First-principles data

According to HSE06-D3//r²SCAN+rVV10, AlMe2Cl adsorbed on AlN(10-10), with one F on each top Al and one H on each top N (adsorbed without dissociation, 1.08/nm²) (remark: not checked against measurements) has an Ead with ½ E([AlMe2Cl]2) as the gas-phase reference of -0.52 eV.

At the DFT-HSE06 level, a vacant O site near the interface of amorphous Al2O3 on bixbyite-phase In2O3(001) (2.4 Å into the bixbyite In2O3 from interface 1, at a site bonded to 4 In) (remark: one site in one model; one charge is only metastable; this method missed its lab check; includes rebonding) shows a vertical level above valence band of bixbyite In2O3 (charge +1 to 0) of 3.20 eV, a relaxation energy after the vertical transition from charge +1 to 0 of 0.52 eV, a vertical level above valence band of bixbyite In2O3 (charge 0 to +1) of 1.19 eV, a relaxation energy after the vertical transition from charge 0 to +1 of 1.49 eV and a ΔQ = (Σ mi ΔR_i²)^½ between charge states +1 and 0 of 8.7 amu^½ Å.